Simulation summary

1. otherwise H-covered 3C-SiC(001)-2×1, reaction C2H4(g) → C2H4* (addition to dangling bonds; one C atom bonds to the bare site) at a bare Si atom, a neighbouring Si bears H, 1.52 nm² cell: r²SCAN+rVV10 C–Si distance for the bond formed in the reaction, in the product 1.92 Å